First-principles data

When monoclinic LaCuTe₂ (lanthanum copper telluride) [No. 10] (at a temperature of 300 K) is calculated with r2SCAN+rVV10, the κph is 2.5 W/(m K), the isotopically pure lattice thermal conductivity is 2.5 W/(m K), the lattice thermal conductivity including grain-boundary scattering (100 nm grains) is 1.6 W/(m K), the lattice thermal diffusivity is 1.9 mm²/s, the constant-volume heat capacity is 1.34 MJ/(m³ K) and the anharmonic phonon linewidth as a percentage of phonon frequency (weighted by heat capacity) is 1.8.
We ran DFT (r2SCAN) on monoclinic CaTiO₃ (calcium titanium oxide) [No. 14] (at a temperature of 600 K) and found that its κ_lat (a axis) is 2.7 W/(m K), its lattice thermal conductivity along the b axis is 2.8 W/(m K) and its c-axis phonon thermal conductivity kph is 2.4 W/(m K).
When Ni 2p3/2 in rhombohedral Ag₇NiF₁₂ (silver nickel fluoride) [No. 148] is calculated with r2SCAN+U, the electron binding energy with the Fermi level taken as zero is 856.58 eV.
When Ce3MnGaS7 [P63] (at 300 K) is calculated with DFT (r2SCAN), the κph is 1.8 W/(m K), the isotopically pure lattice thermal conductivity is 1.8 W/(m K), the lattice thermal conductivity including grain-boundary scattering (100 nm grains) is 1.2 W/(m K), the lattice thermal diffusivity is 1.0 mm²/s, the constant-volume heat capacity is 1.70 MJ/(m³ K) and the anharmonic phonon linewidth as a percentage of phonon frequency (weighted by heat capacity) is 2.7.
When rhombohedral RhRuF₆ (rhodium ruthenium fluoride) [No. 148] (at a temperature of 600 K) is calculated with DFT (r2SCAN), the κph is 9.1 W/(m K), the isotopically pure lattice thermal conductivity is 9.2 W/(m K), the lattice thermal conductivity including grain-boundary scattering (100 nm grains) is 7.1 W/(m K), the lattice thermal diffusivity is 2.8 mm²/s, the constant-volume heat capacity is 3.25 MJ/(m³ K) and the anharmonic phonon linewidth as a percentage of phonon frequency (weighted by heat capacity) is 4.1.
When tetragonal TlSn₂Br₅ (thallium tin bromide) [No. 140] is calculated with r2SCAN+rVV10, the volume is 31 Å3/atom.
We ran HSE06 + spin-orbit coupling on n-type conduction in orthorhombic ordered Sn₀.₇₅Ge₀.₂₅O₂ [No. 71] and found that its peak relaxation-time-normalized power factor at room temperature is 2.0 ×10¹⁰ W/(m K² s), its peak relaxation-time-normalized power factor at 600 K is 5.6 ×10¹⁰ W/(m K² s) and its peak relaxation-time-normalized power factor at 900 K is 10 ×10¹⁰ W/(m K² s).
We ran HSE06 + spin-orbit coupling on n-type conduction in monoclinic Sr₂Cu₂S₃ (strontium copper sulfide) [No. 12] and found that its Seebeck coefficient (1e+18 cm⁻³ doping, 600 K) is -565 μV/K, its Seebeck coefficient (1e+19 cm⁻³ doping, 600 K) is -368 μV/K, its Seebeck coefficient (1e+20 cm⁻³ doping, 600 K) is -183 μV/K and its Seebeck coefficient (1e+21 cm⁻³ doping, 600 K) is -47 μV/K.
When Na2SiO3 [Cmc21] is calculated with DFT (r2SCAN), the highest longitudinal piezoelectric constant e is 0.56 C/m2, the maximum longitudinal piezoelectric coefficient d33* is 5.7 pC/N, the largest piezoelectric shear constant d is 7.1 pC/N, the absolute hydrostatic piezoelectric constant dh is 1.4 pC/N, the maximum longitudinal piezoelectric voltage coefficient is 96.0 mV m/N and the square of the maximum thickness-mode electromechanical coupling factor is 4.3 %.
We ran DFT (r2SCAN) on SiO2 [Pm-3m] (remark: has imaginary modes) and found that its minimum phonon frequency (negative if imaginary) is -35 cm-1 and its highest phonon frequency ω_max is 1260 cm-1.
When trigonal Ca₉Sn₃N₂ (calcium tin nitride) [No. 164] is calculated with DFT (r2SCAN), the rms displacement of Ca along c at 298 K is 0.109 angstrom, the root mean square atomic displacement (Ca, ⊥ c, 298 K) is 0.108 angstrom, the rms displacement of Sn along c at 298 K is 0.101 angstrom, the root mean square atomic displacement (Sn, ⊥ c, 298 K) is 0.101 angstrom, the rms displacement of N along c at 298 K is 0.086 angstrom and the root mean square atomic displacement (N, ⊥ c, 298 K) is 0.087 angstrom.
When BaSm2O4 [Pnma] (at 600 K) is calculated with DFT (r2SCAN), the κ_lat (a axis) is 1.7 W/(m K), the lattice thermal conductivity along the b axis is 3.2 W/(m K) and the c-axis phonon thermal conductivity kph is 1.5 W/(m K).
We ran DFT (r2SCAN) on cubic Li₂AgSn intermetallic [No. 216] and found that its temperature coefficient of resistance (TCR) at room temperature is 0.37 % per K, its volume resistivity at 77 K is 1.5 micro-ohm cm, its 8 nm wire resistivity at room temperature along the best of three axes is 24 micro-ohm cm, its current-weighted MFP at room temperature is 14 nm, its Drude lifetime τD at room temperature is 12 fs and its electronic contribution to the thermal conductivity at room temperature (Wiedemann–Franz law) is 81 W/(m K).
When tetragonal HfMn₂Al₅ intermetallic [No. 139] is calculated with DFT (PBEsol), the minority-spin electron-phonon coupling constant λ is 0.25 and the electron–phonon transport coupling constant λtr for minority-spin carriers is 0.24.
When cubic Ca₄P₂Te [No. 227] is calculated with r2SCAN+rVV10, the Ca-projected mean phonon frequency is 174 cm-1, the P-projected mean phonon frequency is 226 cm-1 and the Te-projected mean phonon frequency is 80 cm-1.
We ran HSE06 + spin-orbit coupling on n-type conduction in tetragonal TlInSe₂ and found that its maximum power factor divided by relaxation time at room temperature with a Seebeck coefficient magnitude of at least 100 μV/K is 2.8 ×10¹⁰ W/(m K² s) and its maximum power factor divided by relaxation time at 600 K with a Seebeck coefficient magnitude of at least 100 μV/K is 11 ×10¹⁰ W/(m K² s).
We ran DFT (r2SCAN) on antifluorite Rh₂As and found that its vibrational Helmholtz free energy at 50 K is 34 meV atom⁻¹, its vibrational Helmholtz free energy at 100 K is 31 meV atom⁻¹, its vibrational Helmholtz free energy at 200 K is 15 meV atom⁻¹, its vibrational Helmholtz free energy at 298 K is -12 meV atom⁻¹, its vibrational Helmholtz free energy at 600 K is -137 meV atom⁻¹ and its vibrational Helmholtz free energy at 1000 K is -362 meV atom⁻¹.
When Bi2MgHfO6 [R3] is calculated with DFT (r2SCAN), the vibrational Helmholtz free energy at 50 K is 55 meV atom⁻¹, the vibrational Helmholtz free energy at 100 K is 53 meV atom⁻¹, the vibrational Helmholtz free energy at 200 K is 40 meV atom⁻¹, the vibrational Helmholtz free energy at 298 K is 19 meV atom⁻¹, the vibrational Helmholtz free energy at 600 K is -83 meV atom⁻¹ and the vibrational Helmholtz free energy at 1000 K is -275 meV atom⁻¹.
When triclinic C₈H₁₀N₄NiO₆S₂ [No. 2] is calculated with r2SCAN+rVV10, the gravimetric heat capacity at constant volume (298 K) is 0.898 J g⁻¹ K⁻¹.
We ran r2SCAN+rVV10 on triclinic ZnIn₂Te₃S [No. 1] (at a temperature of 600 K) and found that its frequency at which the normalised accumulated lattice thermal conductivity reaches 50% is 28 cm-1 and its frequency at which the normalised accumulated lattice thermal conductivity reaches 90% is 53 cm-1.
When NaAlSi₂O₆ jadeite (at a temperature of 300 K) is calculated with DFT (r2SCAN), the wavenumber below which modes carry 50% of the heat in a polycrystal with 100 nm grains is 132 cm-1 and the wavenumber below which modes carry 90% of the heat in a polycrystal with 100 nm grains is 388 cm-1.
We ran r2SCAN+rVV10 on orthorhombic Cr₂Te₂BrCl [No. 25] (at a temperature of 600 K) and found that its median group velocity of heat-carrying phonons along the direction of highest thermal conductivity is 1.8 km s⁻¹ and its median relaxation time τ of the heat carriers in the direction of maximum thermal conductivity is 8.0 ps.
When electrons in MgNiO3 [R-3] is calculated with r2SCAN+U + spin-orbit coupling (remark: The electrons are so heavy that they may hop rather than move in bands, which the calculation assumes), the Seebeck coefficient (1e+18 cm⁻³ doping, 600 K) is -879 μV/K, the Seebeck coefficient (1e+19 cm⁻³ doping, 600 K) is -680 μV/K, the Seebeck coefficient (1e+20 cm⁻³ doping, 600 K) is -482 μV/K and the Seebeck coefficient (1e+21 cm⁻³ doping, 600 K) is -284 μV/K.
When rhombohedral NaErS₂ (sodium erbium sulfide) [No. 166] (at a temperature of 300 K) is calculated with DFT (r2SCAN), the median velocity of phonons carrying heat along the worst-conducting direction is 1.9 km s⁻¹ and the median lifetime of heat-carrying phonons along the direction of lowest thermal conductivity is 31 ps.